Calculated properties

IrCo4Al5 (space group Cmmm), neutral Al vacancy (next to 6 Al and 8 Co), 40-atom cell, from the pure elements | DFT (PBEsol) | ΔEf 3.37 eV
La5Pb3Se (space group P63/mcm), neutral Xe interstitial, 36-atom cell, from the pure elements | hybrid DFT (HSE06) (remark: doubtful: it includes the strain energy of another functional's geometry) | ΔEf 4.60 eV
Cu₃Ba₄O₆Se (space group Im3̄m, no. 229), neutral selenium on the copper site (Se_Cu), 28-atom cell, chemical potentials of the pure elements | AM05 (remark: doubtful: it includes the strain energy of another functional's geometry) | ΔEf 0.36 eV
Pb6Sn2Se7Te (space group Pm), neutral Sn-on-Pb antisite (site 3 of 6), 32-atom cell, from the pure elements | DFT (r2SCAN) | ΔEf 0.51 eV
La2Ir3CuP4 (space group P-4m2), neutral La vacancy, 30-atom cell, from the pure elements | PET-OMAD-S (machine-learned potential) | ΔEf 4.52 eV
Pd5CuIn2 (space group Pbam), neutral N interstitial, 32-atom cell, from the pure elements | DFT (PBEsol) | ΔEf 1.93 eV
InNb₁₅ (space group Pm3̄m, no. 221), neutral niobium vacancy (V_Nb) (site 2 of 4), Nb-rich limit, 32-atom supercell | hybrid DFT (HSE06) (remark: doubtful: it includes the strain energy of another functional's geometry) | ΔEf 2.73 eV
SnLa₆P₂Se₃ (space group P1̄, no. 2), neutral selenium self-interstitial (Seᵢ), 36-atom cell, chemical potentials of the pure elements | DFT (r2SCAN) | ΔEf -0.03 eV
Pt₃SnSSe₇ (space group P3m1, no. 156), neutral platinum vacancy (V_Pt) (site 1 of 3), 36-atom cell, chemical potentials of the pure elements | optB88-vdW (remark: doubtful: it includes the strain energy of another functional's geometry) | ΔEf 3.10 eV
Ba2SiSe5 (space group Cm), neutral Se vacancy (site 3 of 4), 32-atom cell, from the pure elements | DFT (PBEsol) | ΔEf 0.20 eV
Ga₃Zn₄Sr₂Ge (space group C222, no. 21), neutral zinc on the gallium site (Zn_Ga) (5-fold site), 30-atom cell, chemical potentials of the pure elements | r²SCAN+SOC (remark: doubtful: it includes the strain energy of another functional's geometry) | ΔEf 0.50 eV
AgSrSi (space group I4̄m2, no. 119), neutral interstitial nitrogen atom (Nᵢ), 30-atom cell, chemical potentials of the pure elements | DFT (PBEsol) | ΔEf -1.14 eV
BiIrSc₂O₈ (space group Cmmm, no. 65), neutral oxygen vacancy (V_O) (next to 1 Bi, 1 Ir and 1 Sc), 24-atom cell, chemical potentials of the pure elements | TM (remark: not the ground state; doubtful: it includes the strain energy of another functional's geometry) | ΔEf 2.83 eV
AlIn₇P₈ (space group Fmm2, no. 42), neutral phosphorus on the indium site (P_In) (site 1 of 3), 32-atom cell, chemical potentials of the pure elements | hybrid DFT (HSE06) (remark: doubtful: it includes the strain energy of another functional's geometry) | ΔEf 2.88 eV
AlGa₃InSb₅ (space group P1, no. 1), neutral aluminum on the gallium site (Al_Ga) (site 1 of 3), 30-atom cell, chemical potentials of the pure elements | PET-MAD-S 1.6 (machine-learned potential) | ΔEf -0.07 eV
Hf3TiS2Se6 (space group P3m1), neutral S interstitial, 48-atom cell, from the pure elements | PET-OMat-S+D3(BJ) (machine-learned potential) | ΔEf 1.92 eV